| Formula | Space group | Functional | Vacuum-level shift from one side of a freestanding layer to the other [eV] |
|---|---|---|---|
| WMoTe4 | Pmmn | r²SCAN+rVV10 | 0.00 |
| Ca4Ag4Bi4Ge4(OH)3Se14Cl | P21/m | r²SCAN+rVV10 | 0.00 |
| lead hafnium nitride (PbHfN2) | P-3m1 | vdW-DF3-opt2 | 0.00 |
| As2Te2S | R-3m | rev-vdW-DF2 | 0.00 |